| compound | symmetry | functional | result |
|---|---|---|---|
| BaSrPt2Sn4 | Amm2 | r2SCAN meta-GGA | mean Bader basin volume (Ba) 27.3 Å³; mean Bader basin volume (Sr) 21.0 Å³; mean Bader basin volume (Pt) 26.9 Å³; mean Bader basin volume (Sn) 27.5 Å³ |
| SrIr2 | Fd-3m | r2SCAN meta-GGA | mean Bader basin volume (Sr) 15.7 Å³; mean Bader basin volume (Ir) 20.7 Å³ |
| Mg5NiRh4 | P4/mmm | r2SCAN meta-GGA | mean Bader basin volume (Mg) 5.2 Å³; mean Bader basin volume (Ni) 21.5 Å³; mean Bader basin volume (Rh) 24.6 Å³ |
| Gd3Co3Ga | Cmcm, #63 | r2SCAN meta-GGA | mean Bader basin volume (Gd) 19.5 Å³; mean Bader basin volume (Co) 19.6 Å³; mean Bader basin volume (Ga) 20.8 Å³ |
| NiZr2Se4 | C2/m | r2SCAN meta-GGA | mean Bader basin volume (Ni) 11.8 Å³; mean Bader basin volume (Zr) 13.8 Å³; mean Bader basin volume (Se) 26.8 Å³ |
| TiCoPdGa | F-43m, #216 | r2SCAN meta-GGA | mean Bader basin volume (Ti) 9.6 Å³; mean Bader basin volume (Co) 13.9 Å³; mean Bader basin volume (Pd) 18.4 Å³; mean Bader basin volume (Ga) 13.5 Å³ |
| SrAg4Bi2 | R-3m | r2SCAN meta-GGA | mean Bader basin volume (Sr) 21.0 Å³; mean Bader basin volume (Ag) 20.5 Å³; mean Bader basin volume (Bi) 35.0 Å³ |
| CuCrSbO6 | P42nm | r²SCAN+U | mean Bader basin volume (Cu) 7.7 Å³; mean Bader basin volume (Cr) 6.7 Å³; mean Bader basin volume (Sb) 8.8 Å³; mean Bader basin volume (O) 11.5 Å³ |
| ScHfCS | P-3m1, #164 | r2SCAN meta-GGA | mean Bader basin volume (Sc) 9.9 Å³; mean Bader basin volume (Hf) 12.2 Å³; mean Bader basin volume (C) 16.3 Å³; mean Bader basin volume (S) 22.1 Å³ |
| Y3ZnTe | C2/m, #12 | r²SCAN+rVV10 | mean Bader basin volume (Y) 22.5 Å³; mean Bader basin volume (Zn) 28.9 Å³; mean Bader basin volume (Te) 38.3 Å³ |
| Li2CmMo4PoO16 | P-4, #81 | r2SCAN meta-GGA | mean Bader basin volume (Li) 3.8 Å³; mean Bader basin volume (Cm) 16.2 Å³; mean Bader basin volume (Mo) 9.9 Å³; mean Bader basin volume (Po) 14.5 Å³; mean Bader basin volume (O) 13.9 Å³ |
| YInTe2 | P3m1, #156 | r²SCAN+rVV10 | mean Bader basin volume (Y) 16.6 Å³; mean Bader basin volume (In) 38.0 Å³; mean Bader basin volume (Te) 46.9 Å³ |
| Hg2SnCl2 | R-3m, #166 | r²SCAN+rVV10 | mean Bader basin volume (Hg) 37.2 Å³; mean Bader basin volume (Sn) 22.0 Å³; mean Bader basin volume (Cl) 31.0 Å³ |
| BaAg7F12 | Im-3, #204 | r2SCAN meta-GGA | mean Bader basin volume (Ag) 18.0 Å³; mean Bader basin volume (Ba) 22.4 Å³; mean Bader basin volume (F) 13.3 Å³ |
| Nd2Ir3Ge5 | Ibam | r2SCAN meta-GGA | mean Bader basin volume (Nd) 18.8 Å³; mean Bader basin volume (Ir) 22.1 Å³; mean Bader basin volume (Ge) 16.2 Å³ |
| Na3BiSiO4(CO3) | P21/m, #11 | r2SCAN meta-GGA | mean Bader basin volume (Na) 8.8 Å³; mean Bader basin volume (Bi) 18.3 Å³; mean Bader basin volume (Si) 2.9 Å³; mean Bader basin volume (C) 3.7 Å³; mean Bader basin volume (O) 17.0 Å³ |
| Cu3Se8 | R-3, #148 | r2SCAN meta-GGA | mean Bader basin volume (Cu) 12.1 Å³; mean Bader basin volume (Se) 23.8 Å³ |
| Sc2NiPtGa4 | Amm2 | r2SCAN meta-GGA | mean Bader basin volume (Sc) 11.3 Å³; mean Bader basin volume (Ni) 16.2 Å³; mean Bader basin volume (Pt) 23.8 Å³; mean Bader basin volume (Ga) 16.6 Å³ |
| Ta6IrSn | Pm-3, #200 | r2SCAN meta-GGA | mean Bader basin volume (Ta) 16.3 Å³; mean Bader basin volume (Ir) 23.6 Å³; mean Bader basin volume (Sn) 20.8 Å³ |
| Mg8Pd2Pt | Immm | r2SCAN meta-GGA | mean Bader basin volume (Mg) 7.1 Å³; mean Bader basin volume (Pd) 46.1 Å³; mean Bader basin volume (Pt) 52.0 Å³ |
| La8Sn5S | I-4, #82 | r2SCAN meta-GGA | mean Bader basin volume (La) 26.4 Å³; mean Bader basin volume (Sn) 42.9 Å³; mean Bader basin volume (S) 32.0 Å³ |
| LaScCu2 | P4/mmm | r2SCAN meta-GGA | mean Bader basin volume (La) 23.9 Å³; mean Bader basin volume (Sc) 11.7 Å³; mean Bader basin volume (Cu) 22.5 Å³ |
| Mn2GaO4 | P4122, #91 | r²SCAN+U | mean Bader basin volume (Mn) 9.9 Å³; mean Bader basin volume (Ga) 7.1 Å³; mean Bader basin volume (O) 12.5 Å³ |
| TiNb2Rh3 | Cmmm, #65 | r2SCAN meta-GGA | mean Bader basin volume (Ti) 9.2 Å³; mean Bader basin volume (Nb) 14.0 Å³; mean Bader basin volume (Rh) 18.4 Å³ |
| SnSbAs | P3m1 | r²SCAN+rVV10 | mean Bader basin volume (Sn) 23.9 Å³; mean Bader basin volume (Sb) 27.7 Å³; mean Bader basin volume (As) 24.4 Å³ |
| Co2GaGe | P4/mmm | r2SCAN meta-GGA | mean Bader basin volume (Co) 11.4 Å³; mean Bader basin volume (Ga) 11.2 Å³; mean Bader basin volume (Ge) 13.1 Å³ |
| K2MnCl4F2 | C2/m, #12 | r²SCAN+U | mean Bader basin volume (K) 20.8 Å³; mean Bader basin volume (Mn) 7.6 Å³; mean Bader basin volume (Cl) 30.3 Å³; mean Bader basin volume (F) 16.9 Å³ |
| Sr4MgZn2 | R-3m, #166 | r2SCAN meta-GGA | mean Bader basin volume (Sr) 27.0 Å³; mean Bader basin volume (Mg) 37.1 Å³; mean Bader basin volume (Zn) 52.0 Å³ |
| IrZnIn2 | P63/mmc | r2SCAN meta-GGA | mean Bader basin volume (Ir) 22.9 Å³; mean Bader basin volume (Zn) 14.2 Å³; mean Bader basin volume (In) 18.2 Å³ |
| Ba2CeNiO5 | Cmc21, #36 | r²SCAN+U | mean Bader basin volume (Ba) 23.6 Å³; mean Bader basin volume (Ce) 16.0 Å³; mean Bader basin volume (Ni) 11.0 Å³; mean Bader basin volume (O) 15.2 Å³ |
| Cs2MnP4O12 | P21/c, #14 | r²SCAN+U | mean Bader basin volume (Cs) 35.4 Å³; mean Bader basin volume (Mn) 10.2 Å³; mean Bader basin volume (P) 3.0 Å³; mean Bader basin volume (O) 16.8 Å³ |
| CaCuSn2 | Immm, #71 | r2SCAN meta-GGA | mean Bader basin volume (Ca) 15.1 Å³; mean Bader basin volume (Cu) 18.6 Å³; mean Bader basin volume (Sn) 30.4 Å³ |